First-principles data

According to PBE+D3(BJ), Li2H2OS (Pm) has an energy of formation of -1.15 eV per atom. At the PBE level, Be4Se3S (P-43m) shows a volume of 16.6 Å³ per atom.